Simulation summary

crystal & system & functional & remark & result \\
\hline
reaction MoO2(acac)2* → MoO2(acac)* + acac* on Mo(321) & acac: acetylacetonate & rev-vdW-DF2 & this method missed its lab check; the barrier may be far too high, as the path may not begin at the reactant's lowest pose; the saddle is mainly another motion than the bond's breaking & forward activation barrier from the adsorbed reactant 1.29 eV; energy of the activated complex relative to the reactant in the gas phase -5.43 eV \\
amorphous InGaZnO4 of low density (5.53 g/cm³) & O atom (bonded to 1 Ga and 2 Zn; 3.77 Å from the defect) at an O vacancy holding one H (charge +1; as H on metal; the missing O was bonded to 2 In and 1 Zn; nearest metals In at 2.1 Å, In at 2.1 Å, Zn at 2.7 Å, Zn at 3.6 Å and Zn at 3.6 Å) & r²SCAN & such values missed their lab check; a learned potential made the glass & ¹⁷O quadrupole coupling constant (C_Q) 5.17 MHz; EFG tensor asymmetry 0.42 \\
gas-phase dissociative ionization e⁻ + Ta(tBu)Cl4 → Ta(tBu)Cl3 + Cl⁺ + 2 e⁻ & - & r2SCAN-D4//ωB97X-D3(BJ) & not checked against measurements & thermodynamic threshold energy at 0 K 16.88 eV \\
hcp Ru Σ7 (21-30)[0001] symmetrical tilt grain boundary with Si impurity & Γ = 1/0.61 atoms/nm² & r²SCAN & only its sign was checked against measurements; the host has moments that may be an artifact & Δ(2γ_int) per solute atom in the Rice-Wang model, solute at its most stable site on either fracture surface (negative = embrittling) -0.55 eV; W_sep(segregated) − W_sep(clean), solute at the lowest-energy site on either fracture surface -0.14 J m⁻² \\